r2SCAN+D3(BJ) predicts that HfVSe4 [P-3m1] (1 + 1 superlattice) has a volume per atom of 23 A^3/atom.